Computed values

Compound & Space group & System & Method & Remark & Result \\
\hline
monoclinic S$_4$SeSn & P2/m, no. 10 & P = 4 GPa & r2SCAN+rVV10 & - & a-axis length 5.529 angstrom; b 3.581 angstrom; c-axis length 6.115 angstrom; ρ$_{calc}$ 4.470 g/cm^3; mean distance to the closest neighbouring atom 2.513 angstrom; minimum distance from Sn to its nearest neighbors 2.541 angstrom \\
monoclinic HfPtS$_5$TeZr & Cm, no. 8 & - & r2SCAN+rVV10 & - & V/N 23.3 Å³/atom \\
cubic AlLu & Pm-3m, no. 221 & uniaxial [001] strain of +0.8% & optB86b-vdW & without LO-TO splitting & maximum zone-center phonon frequency (no LO-TO splitting) 235 cm^-1 \\
orthorhombic ordered Ba$_{0.5}$Sr$_{0.5}$PdSiGe$_2$ & Amm2, no. 38 & - & hybrid DFT (HSE06) & doubtful: it includes the strain energy of another functional's geometry & mixing energy relative to BaPdSiGe$_2$ and SrPdSiGe$_2$ in the I4mm structure 1.797 meV per atom \\